Computed values

| Formula | System | Method | Remark | NQCC C_Q for ¹⁷O [MHz] | Quadrupole asymmetry parameter η |
|---|---|---|---|---|---|
| amorphous InGaZnO4 | O atom (bonded to 2 In, 1 Ga and 1 Zn; 2.69 Å from the defect) at an O vacancy holding one H (charge -1; as H on metal; the missing O was bonded to 2 In and 2 Zn; nearest metals In at 2.0 Å, Zn at 2.0 Å, In at 2.5 Å, Zn at 2.8 Å and Ga at 3.6 Å) | r2SCAN | such values missed their lab check; a learned potential made the glass; it may ionize in a larger cell; metals trap two of the electrons, and in HSE06 such forms are almost never as stable as charge +1 | 4.67 | 0.47 |